Calculated properties

PBEsol predicts that VCo2Pb (Fm-3m, #225) has a Debye temperature (elastic) of 298.3 K.
LDA predicts that MoCo2Pt (I4/mmm, #139) (P = 10 GPa) has a magnetization M of 0.0 μ_B/atom.
r²SCAN gives Zr4HfAlN6 (C2/m, #12) (+1% biaxial strain parallel to (001)) a cell parameter a of 12.49 angstrom, a b lattice parameter of 3.292 angstrom, a length of lattice vector c of 8.013 angstrom, a theoretical density of 6.950 g/cc, a ⟨d_NN⟩ of 2.052 angstrom and a shortest Zr–neighbor distance in the first coordination shell of 2.051 angstrom.
HISS predicts that Ti3Mo5 (Imm2, #44) has a calculated bandgap of 0.0 eV.
r²SCAN predicts that Pd2PtCd2Se8 (C2/m) has an E_form of -0.4 eV/atom.
rev-vdW-DF2 gives Ti3VSe3Te5 (P3m1) a DOS near E_F (about ±0.4 eV) of 0.659 states/eV per atom, a spin polarization ratio near the Fermi energy of -3.49 % and a maximum local spin moment of 0.851 Bohr magnetons.
r2SCAN+rVV10 gives Ti6CO2 (P-31m, #162) an E_form of -1.6 eV/atom.
SevenNet-0 (machine-learned potential) predicts that Hf3Co2Li3 (P-62m, #189) (remark: doubtful: it relaxed to a cell whose proportions differ from the given one's by over 8%; without LO-TO splitting) has a highest optical phonon frequency at Γ of 412 cm-1.